1. Ag<sub>5</sub>Al<sub>2</sub> intermetallic (space group I4/mmm, No. 139), under an applied pressure of 2.5 GPa: LDA average DOS within approximately ±0.2 eV of the Fermi level 0.232 states/eV per atom
2. TiNb<sub>2</sub> intermetallic (space group Cmcm, No. 63): HSE06 computed VBM–CBM gap 0.00 eV